DFT results

* BF₃/α-Al₂O₃(0001) adsorption system, bare surface, adsorbed as the whole molecule, 0.73 per square nanometre: r²SCAN+rVV10 (remark: partly dissociated, with a bond stretched by over 18%) shortest F_ads–Al_surf bond distance 1.76 Å, shortest B_ads–O_surf bond distance 1.49 Å, largest B-F bond length change, adsorbed minus free molecule 0.322 Å